AgBI4 (#82) / derived from r2SCAN and from the RPA on the volume (on r2SCAN's orbitals) / RPA contraction: 5.1 %
CsAgI2 (#140) / derived from r2SCAN and from the RPA on the volume (on r2SCAN's orbitals) / RPA contraction: 4.7 %
CaSnCl6 (#148) / derived from r2SCAN and from the RPA on the volume (on r2SCAN's orbitals) / RPA contraction: 3.7 %